{"formula": "Li₂Ti₂CoIrGe₂", "sg": "P4̄m2", "xc": "r2SCAN", "mean electron effective mass [m_e]": 4.00}
{"formula": "Ca₂ScPd₉", "sg": "P4/mmm", "xc": "r2SCAN", "volume [Å³/atom]": 16.6}